DFT results

Calculations on the (11-20) surface of Li4MgCdAs2Te (P3m1) with r²SCAN+rVV10 yield a surface energy of 0.66 J/m2. With r2SCAN, we obtain for the (112) surface of La2AcNi6B6C3 (I4/mmm) (no spin) a surface energy of 1.36 J/m2. Calculations on the (101) surface of Co13Ni3 (Amm2) with r2SCAN yield a surface energy of 2.40 J/m2. Calculations on the (100) facet of Ba3Fe2Ta6O21 (C2/c) with r²SCAN+U yield a surface energy of 1.04 J/m2. Calculations on the (100) facet of ordered Hf1.5Zr1.5O5Se (Pc) with r²SCAN+rVV10 yield a surface energy of 0.33 J/m2. With r2SCAN, we obtain for the (10-11) facet of C14 YRu2 a surface energy of 2.05 J/m2. Calculations on the (011) facet of CsCuZrSe3 (Cmcm) with r2SCAN yield a surface energy of 0.36 J/m2. Calculations on the (102) facet of ordered Sn0.75Ge0.25O2 (P2_1/c) with r2SCAN yield a surface energy of 1.39 J/m2.